Simulation summary

formula & space group & system & method & average volume per atom [Å³/atom] \\
\hline
ordered PbSe$_{0.6}$Te$_{0.4}$ & R$\bar{3}$m & - & MACE-MPA-0 (machine-learned potential) & 32 \\
NiHf$_2$Si$_2$ & C2/m & -2.4% equibiaxial strain in (001) & HSE12s & 15 \\